r2SCAN meta-GGA run on Fe2 Zn5 (space group P4/mbm, No. 127) finished: atomic volume = 13.9 Å³/atom
r2SCAN meta-GGA run on La3Cu2In (space group P4/mmm) finished: atomic volume = 26.4 Å³/atom